Computed values

| compound | space group | functional | remark | net magnetization [μ_B/atom] |
|---|---|---|---|---|
| SnAu2SeS2 | Cmc2_1 | HSE06+D3 | - | 0.00 |
| InMg2AgS4 | Cm | r2SCAN meta-GGA | - | 0.00 |
| Fe3Hf2Si | P6_3/mmc | r2SCAN meta-GGA | - | 0.74 |
| MgBi2O4 | C2/m | r2SCAN meta-GGA | - | 0.00 |
| Y2PbSi2Se8 | Cc | r2SCAN+rVV10 | - | 0.00 |
| ZrPbO4 | I4_1/a | r2SCAN meta-GGA | - | 0.00 |
| CoTi6N4 | Cmcm | r2SCAN+rVV10 | the magnetic order is undecided | 0.05 |
| HgCa4Se5 | R3m | r2SCAN meta-GGA | - | 0.00 |
| Ag3Te2 | C2/m | r2SCAN meta-GGA | - | 0.00 |
| wurtzite ZnS | P63mc | r2SCAN+rVV10 | - | 0.00 |
| VBaTeO6 | P-31c | r2SCAN meta-GGA | - | 0.00 |
| GaY3S6 | R3 | r2SCAN meta-GGA | - | 0.00 |
| NaSi2N3 | Cmc2_1 | HSE06 hybrid DFT | - | 0.00 |
| ZnOsSc2 | P4/mmm | r2SCAN meta-GGA | - | 0.00 |
| pyrite-type rhodium ditelluride | - | r2SCAN meta-GGA | - | 0.00 |
| Y6CN2 | C2/m | r2SCAN+rVV10 | - | 0.00 |